DFT results

Task: estimate the r²SCAN result for orthorhombic Ca4AuInN2 [Amm2].
Answer: wavelength (dip in reflectance) 580 nm and reflectance (dip in reflectance) 34 %

Task: estimate the r²SCAN result for Ho2Al3Ge4 [Cmce].
Answer: mean interband ε2 from 800 to 2500 nm 42

Q: What does r2SCAN+U give for PrFeGe$_{2}$O$_{7}$ [P2$_{1}$/c]?
A: The mean Bader basin volume (Pr) is 16.4 Å³, the mean Bader basin volume (Fe) is 8.7 Å³, the mean Bader basin volume (Ge) is 7.9 Å³ and the mean Bader basin volume (O) is 14.2 Å³.

Task: estimate the HSE result for FrNaTe [P4/nmm].
Answer: calculated least direct gap 2.59 eV, calculated band gap with spin-orbit coupling 2.16 eV and calculated least direct gap with spin-orbit coupling 2.29 eV

Q: What does r²SCAN give for Ba$_{5}$Al [C2/m]?
A: The nearest neighbours (Ba–Al) is 3.52 Å and the nearest neighbours (Ba–Ba) is 3.97 Å.

Q: What does HSE give for Cs4Th2(P2S6)3 [P-1]?
A: The calculated band gap is 3.51 eV.

Task: estimate the r²SCAN result for K$_{3}$MgIr$_{2}$O$_{9}$ [P6$_{3}$/mmc].
Answer: magnetic moment 0.00 μB per atom

Task: estimate the r2SCAN+U result for Ba$_{2}$PuO$_{2}$(AsO$_{4}$)$_{2}$ [C2/m].
Answer: site moments (Pu) 1.64 μB

Task: estimate the r2SCAN+rVV10 result for Rb$_{2}$Pb$_{2}$Te$_{2}$Se [C2/m].
Answer: field gradient Vzz (Te) 14.0 ×10²¹ V/m², field gradient's asymmetry (Te) 0.35, field gradient Vzz (Se) 19.4 ×10²¹ V/m² and field gradient's asymmetry (Se) 0.32

Task: estimate the r²SCAN result for EuThPd$_{2}$ [P2$_{1}$/m].
Answer: calculated band gap 0.00 eV

Q: What does r²SCAN give for Ti$_{4}$InN [Cmcm]?
A: The magnetic moment is 0.05 μB per atom.

Task: estimate the r2SCAN+rVV10 result for CrTi$_{2}$Te$_{6}$ [P$\bar{3}$m1].
Answer: electrons per atom (filled shells, Cr 3d) 5.0, band centre from the Fermi level (filled shells, Cr 3d) -1.88 eV, electrons per atom (filled shells, Ti 3d) 2.8, band centre from the Fermi level (filled shells, Ti 3d) -2.36 eV, electrons per atom (filled shells, Te 5s) 1.8 and band centre from the Fermi level (filled shells, Te 5s) -11.12 eV